When calcium oxide (-2% (111) biaxial strain) is calculated with DFT-PBEsol, the computed band gap is 3.46 eV. Experimentally, unstrained CaO (Fm-3m) has a band gap of 7.03 eV.

When 3R-WS2 (R3m) (-2.4% biaxial strain in the (0001) plane) is calculated with HSE06+D3(BJ), the computed band gap is 1.67 eV. Measurements on unstrained WS2 (3R, R3m) find an optical gap of 2.07 eV.

We ran DFT-HSE06 on Al₃NAs₂ (I4̄m2) (P = 16 GPa) and found that its computed band gap is 1.53 eV.

We ran HSE03+SOC on the Ta-W-Ti compound Ta₂W₂Ti (C2/m) and found that its computed band gap is 0.00 eV.

When CrCdGaF6 (P312) is calculated with DD-RSH-CAM, the computed band gap is 6.99 eV.

We ran DFT (LDA) on cadmium lead selenide (Cd₃PbSe₄) (R3m) and found that its computed band gap is 0.80 eV.

When tantalum aluminum carbide (Ta₃AlC) (Cmcm) (same cell size and shape as Ta₃GaC) is calculated with HSE03, the computed band gap is 0.00 eV.

When Au₂HgSiS₃Te (Cm) (+0.75% (001) biaxial strain) is calculated with DFT-r2SCAN, the computed band gap is 0.39 eV.

We ran DFT-HSE06 on SrAu4Ag (F-43m) and found that its computed band gap is 0.00 eV.

When the Zr-Pt compound ZrPt₂ (Immm) is calculated with DFT-r2SCAN, the computed band gap is 0.00 eV.

We ran HSE06+D3(BJ) on ordered GaSe₀.₇₅S₀.₂₅ (P6₃mc) (-1.2% (0001) biaxial strain) and found that its computed band gap is 1.89 eV.

When Rb2Na2SeTe (P4mm) is calculated with DFT-r2SCAN, the computed band gap is 2.45 eV.

We ran rev-vdW-DF2 on yttrium thallium selenide (YTlSe₂) (P6₃/mmc) (-1% (0001) biaxial strain) and found that its computed band gap is 1.20 eV.

We ran AM05 on B-tantalum pentoxide (-1.5% (001) biaxial strain) and found that its computed band gap is 3.22 eV. Experimentally, unstrained Ta2O5 (phase not stated) has a band gap of 3.9 eV.

When ordered Sc₀.₅Al₀.₅N (C2/m) (+2% axial strain along [100] at fixed cross-section) is calculated with TM, the computed band gap is 0.76 eV.

We ran HLE17 on ordered Zr₀.₅Ti₀.₂₅Hf₀.₂₅O₂ (C222) (same cell size and shape as Zr₂TiGeO₈) and found that its computed band gap is 3.17 eV.